Computed values

When a Zn atom (bonded to 5 O; 3.23 Å from the defect) at an O vacancy holding one H (charge -1; as H on metal; the missing O was bonded to 2 Ga and 2 Zn; nearest metals Ga at 1.8 Å, Zn at 2.5 Å, Ga at 2.9 Å, In at 3.3 Å and Zn at 3.5 Å) in a-InGaZnO4 (low density, 5.24 g/cc) is calculated with DFT (r2SCAN) (remark: not checked against measurements; a learned potential made the glass; it may ionize in a larger cell; metals trap two of the electrons, and in HSE06 such forms are almost never as stable as charge +1; includes a lasting rearrangement of the glass; without the cell's charged background, about 0.2 eV higher per unit of positive charge; with the core hole its sign may differ), the Zn 1s XPS binding energy shift (initial-state approximation) referenced to the mean of all Zn sites in the defect-free film is -0.34 eV and the initial-state ΔBE(Zn 1s) vs. the same atom without the defect is -0.01 eV.